Computed values

When NV⁻ in diamond (ε = (+0.6, +0.6, 0)%, [¹³C] = 3%) is calculated with our DFT code (PBE, 216 sites) and PyCCE, the isotropic ¹³C hyperfine coupling constant A$_{iso}$ at C1 is 116 MHz, the average number of nuclear-spin memories per center is 1.06 and the Ramsey coherence time T$_{2}$* is 0.489 µs.
We ran VASP (PBE) and PyCCE on ClV⁺ in 3C-SiC with back Sn+Sn+Sn at (+2, −2, +1)% strain, 3.32% ¹³C and 0.5% ²⁹Si and found that its isotropic ¹³C hyperfine coupling constant A$_{iso}$ at C1 is 43.6 MHz, its average number of nuclear-spin memories per center is 0.418 and its Ramsey coherence time T$_{2}$* is 1.71 µs.
We ran VASP (HSE06) and PyCCE on NV⁻ in strained 3C-SiC (ε = (+2, +2, +2)%, [¹³C] = 0.53%, [²⁹Si] = 10%) and found that its isotropic ¹³C hyperfine coupling constant A$_{iso}$ at C1 is 47.3 MHz, its average number of nuclear-spin memories per center is 0.972 and its Ramsey coherence time T$_{2}$* is 1.59 µs.